Calculated properties

Formula, Space group, Case, Theory, Remark, Result
hydrolysis of the Si–C bond of Si(CH3)(OH)2-CH3 (a low-k organosilicate cluster model) in aqueous solution, -, "cluster + 3 explicit waters, pure water medium, dissociative", ωB97M-V/SMD//B3LYP-D4, this method missed its lab check; the change with temperature is unreliable, "maximum Gibbs energy rise from the reactants or any minimum to a later transition state at 80 °C 212.6 kJ/mol; log10 k (Eyring, per bond, k in s⁻¹, 80 °C, pure water) -18.6; maximum Gibbs energy rise from the reactants or any minimum to a later transition state at 160 °C 226.8 kJ/mol; log10 k (Eyring, per bond, k in s⁻¹, 160 °C, pure water) -14.4"
amorphous-phase GeSe, -, "reaction Ge-Ge + H2 → Ge-H + H-Ge of one molecule with one Ge-Ge bond, single site chosen for a low-energy TS: bond length 2.65 Å, Ge under attack bound to 2 Se and 2 Ge, departing Ge bound to 2 Se and 2 Ge with angles of 92°, 114° and 116° to that bond", r2SCAN on r2SCAN+rVV10 geometries, "barely checked against measurements; a learned potential made the glass; probably about 0.2 eV too low, to judge by coupled cluster on molecules", transition state energy E_TS (referenced to the free gas and pristine glass) 1.29 eV; E_act with respect to the molecule's most favorable state next to the bond 0.98 eV
Sn_Mo with adjacent adsorbed H in monolayer 2H-MoS2 without substrate, -, -, rev-vdW-DF2, not checked against measurements, "formation energy when neutral (from α-Sn, H2 gas and bcc Mo) 5.36 eV"
IrSi, Pnma, "He migration by the interstitial mechanism, on the way He takes a site of Si and pushes that atom out", r2SCAN+rVV10 on rescaled r2SCAN geometries, "not checked against measurements; one hop wasn't confirmed by a DFT saddle, so a barrier may be higher", migration barrier for 3D diffusion without ZPE correction 1.65 eV; energy barrier to diffusion in 3D with zero-point vibrational energy from r2SCAN 1.58 eV
tantalum nitride(110) surface, Fm-3m, "15.5 Å slab, a cut that shares one atomic plane's atoms between the two sides, with N outermost on one side and Ta on the other, reconstructed in a cell of 3.11 × 8.79 Å, on the side cut with Ta outermost, for the outermost N atom", r2SCAN, "in r2SCAN the structure is unstable, or nearly so, even before it's strained; may depend on the slab's thickness; r2SCAN probably overstates the clean faces' magnetism; the clean faces are a reconstruction, which may need heat to form; the slab may have begun to change phase, so it may depend on the thickness; the slab has begun to turn into another phase", Bader charge -1.51 e; minimum N-Ta distance 1.97 Å
near-interface O vacancy complexed with 2 H atoms at Al2O3/Ge(001), -, 0.4 Å deep in a-Al2O3 from interface 1 (top (001) surface of Ge), r2SCAN, one site in one model; the passivant doesn't stay bonded at the defect; not checked against measurements, binding energy (positive if bound) relative to 2 separate atoms of interstitial H 5.8 Å into the amorphous Al2O3 (Fermi level at the VBM of Ge) -0.62 eV; binding energy (positive if bound) relative to 2 separate atoms of interstitial H 5.8 Å into the amorphous Al2O3 (Fermi level at mid-gap of Ge) -0.35 eV; binding energy (positive if bound) relative to 2 separate atoms of interstitial H 5.8 Å into the amorphous Al2O3 (Fermi level at the CBM of Ge) -0.09 eV
a-SiO2 surface model carrying 1.4 free OH per square nanometre, -, "recoil ejection of Si from the surface, silicon at a depth of 1.27 Å from the slab's highest atom, attached through 4 Si–O bonds, recoiling perpendicularly outward, 0 K, 1.45 nm² cell", HSE06 on r2SCAN geometries, not checked against measurements; a learned potential made the glass, vertical dissociation energy for removing a neutral silicon atom at fixed geometry 19.54 eV
amorphous Ga-Zn oxide (Ga:Zn = 1:1), -, "O vacancy holding one H (charge 0; as H on metal; the missing O was bonded to 1 Ga and 3 Zn; nearest metals Zn at 1.8 Å, Ga at 1.9 Å, Zn at 1.9 Å, Zn at 2.0 Å and Zn at 3.7 Å)", HSE06, not checked against measurements; a learned potential made the glass; it may ionize in a larger cell, E(q) − [E(q+1) + E(q−1)]/2 (positive means charge state q is never stable) 0.18 eV
the transition state of the gas-phase protolysis Rh(CH2CHCH2)(CO)2 + CH3SH → Rh(CH3S)(CO)2 + CH3CHCH2, -, singlet path, ωB97X-D3(BJ), -, breaking rhodium–carbon bond distance 2.25 Å; Mayer bond order (MBO) of the Rh–C bond being broken 0.65; breaking hydrogen–sulfur bond distance 1.59 Å; Mayer bond order (MBO) of the H–S bond being broken 0.52; r(Rh–S) for the bond being formed 2.35 Å; Mayer bond order of the incipient Rh···S bond 0.65
product complex of the gas-phase ligand exchange Sb(N(CH3)2)3 + Zn(C2H5)2 → Sb(N(CH3)2)2(C2H5) + Zn(N(CH3)2)(C2H5), -, 2S+1 = 1, PW6B95-D3(BJ)//ωB97X-D3(BJ), not checked against measurements, enthalpy at 298 K with respect to the infinitely separated reactants -85.2 kJ/mol
gaseous Y(thd)3(C7H10N2) (C7H10N2 has SMILES CN(C)c1ccncc1), -, "from the crystal with space group P21, 2 formula units per primitive cell, hypothetical packing copied from the Tb analogue", rev-vdW-DF2, -, total dipole moment μ_tot 7.50 D; mean distance between bonded yttrium and oxygen atoms 2.280 Å; mean distance between bonded yttrium and nitrogen atoms 2.524 Å
dinickel silicide, Pnma, "nickel-site tin (SnNi), lowest of the nonequivalent sites, elemental-reference or zero-vacancy-energy bounds for the rich limits, equilibrium with other compounds disregarded", r2SCAN, not checked against measurements, dissolution energy of Sn from bulk Sn (Ni-rich) 3.57 eV; dissolution energy of Sn from bulk Sn (Si-rich) 2.78 eV
"Br_Si in TiSi(210) (Si/Ti-terminated, site depth 0.7 Å)", -, "unit-cell axes b < c < a, Br not retained on the lattice site", BEEF-vdW on rescaled rev-vdW-DF2 geometries, the same calculation in rev-vdW-DF2 missed its lab check on pure metals, "substitution energy ΔE_sub (Br source: HBr gas minus 0.5 H2, Si sink: solid Si) 0.31 eV; impurity segregation energy, E(this site) − E(same site type 5.0 Å deep) -3.09 eV"
gas-phase ligand-exchange reaction HfF4 + SiCl4 → HfClF3 + SiCl3F, -, -, ωB97X-D3(BJ), -, 298 K reaction entropy at 1 bar 22.7 J/(mol K); ΣZPE(products) − ΣZPE(reactants) 1.3 kJ/mol
Al4Sb3As, P-43m, "manganese interstitial (Mn_i), ordered alloy", HSE06, a lower state may be missing; a less sure level; this method missed its lab check on levels, emission FWHM at room temperature for hole capture in charge state +1 0.21 eV
2H-tungsten diselenide, -, "rhenium–phosphorus defect pair (ReW–PSe), 2H polytype, at the measured lattice, charge 0, Cs symmetry, local vibrational mode: the highest of 3", PBEsol, -, harmonic frequency 374 cm⁻¹
the gas-phase protolysis HfI4 + CH3CH2OH → Hf(CH3CH2O)I3 + HI, -, -, PW6B95-D3(BJ)//ωB97X-D3(BJ), the same calculation in ωB97M-V missed its lab check on transition metals' reaction enthalpies, Δ_rH(298 K) -22.3 kJ/mol
gaseous Hf(OMe)4(NMe3), -, name: tetramethoxo(trimethylamine)hafnium, ωB97X-D3(BJ), -, ZPVE 7.892 eV
Dy2O3, Ia-3, interstitial Au, G₀W₀@r2SCAN + r2SCAN relaxation energies, "a lower state may be missing; spin-orbit coupling matters here, and is left out; less sure for a partly filled d or f shell; the carriers may be the host's own; an unsure finite-size correction; the host's gap may be too narrow; not converged with the cell's size; not checked against measurements", (1+/3+) transition level above the valence band 1.06 eV
β-silicon carbide, -, "silicon-site iron (FeSi), 3C, Q = +2, S = 1, pseudo-T_d symmetry", HSE06, may be spin-contaminated, total carbon spin population -0.97 electrons; total iron spin population 2.83 electrons; total silicon spin population 0.14 electrons
gaseous CoH(CO)4, -, name: tetracarbonylhydridocobalt, binary-encounter-Bethe (BEB) theory on G0W0 levels//ωB97X-D3(BJ), not checked against measurements, maximum total EI cross section 15.8 Å²; electron energy at the ionization cross section maximum 101 eV
TiSi2, Cmcm, "Mo migration by the interstitial mechanism, axes a < c < b", PBEsol on r2SCAN geometries, not checked against measurements, "diffusion barrier along [100] 2.06 eV; activation energy for migration within the (010) plane 2.06 eV; E_m (3D), upper bound 3.37 eV; transition-state solution energy of Mo, highest saddle, vs. elemental bulk Mo 6.00 eV"
wurtzite gallium nitride, -, "calcium–boron defect pair (CaGa–BGa), charge -1, Cs symmetry, local vibrational mode: the highest of 8 found about its light atoms, mainly a stretch of N-B", HSE06 at r2SCAN's lattice, the structure may be metastable in r2SCAN, harmonic frequency 1100 cm⁻¹
c-indium oxide, -, "oxygen-site tellurium (TeO), charge +1, spin 1/2, about C1 symmetry, nucleus: O with 4 In at 2.17 to 2.26 Å, 3.51 Å from the atom with the most spin", r2SCAN on HSE06 geometries, this charge is never the stable one; in a test radical the isotropic part was over 25% off the all-electron value, isotropic ¹⁷O hyperfine constant A_iso -32.6 MHz; anisotropic part b of the ¹⁷O hyperfine interaction (A∥ = a_iso + 2b) -5.76 MHz